Computed values

Formula & System & Theory & Remark & C 1s core-electron binding energy shift (ΔCEBE) from C with 3 H and one Si as bonded neighbors in an isolated Me2Si(NMe2)2 molecule [eV] & ΔBE_initial(C 1s) vs. C bonded to 3 H and Si in SiMe2(NMe2)2(g) [eV] & Relaxation part of the C 1s BE shift with respect to C bonded to 3 H and one Si in gas-phase BDMADMS [eV] \\
\hline
hydroxylated α-cristobalite SiO2(101) (single silanols, 4.9 OH/nm²) & C atom (in C5H13OSi; bonded to 3 H and Si; one of 2 alike) of the adsorbed product of the step O-SiMe2(NMe2)* + iPrOH → O-SiMe2(OiPr)* + HNMe2 (earlier: SiMe2(NMe2)2 binds at O-H and loses NMe2 as HNMe2), coverage 0.61 × 10¹⁴ cm⁻² & r2SCAN ΔSCF on r2SCAN+rVV10 geometries & not checked against measurements; the product may have lower forms & 0.54 & 0.97 & -0.43 \\